Calculated properties

When the recoil ejection of TiO from the surface of TiN(100), initially bare, with N swapped for 2 O at 5.6 nm⁻² (single trajectory, E_recoil = 13.95 eV, TiO with its bridging ligands kicked collectively along the outward normal, 3 Ti–N + 2 Ti–O + 1 O–Ti bonds to the surface, Ti depth 1.77 Å below the top atom, cell area 0.71 nm², 0 K) is calculated with r²SCAN molecular dynamics, the maximum retarding force on the recoiling TiO fragment is 4.96 eV/Å, the TiO displacement along the outward normal at peak force is 1.06 Å, the ejection angle from the surface normal as the TiO clears the surface is 18 °, the E_trans,∥(TiO) on clearing the surface is 0.25 eV, the rotational and vibrational kinetic energy of TiO on leaving the surface is 1.11 eV and the E_kin of the slab at the instant the ejected TiO clears the surface is 1.24 eV.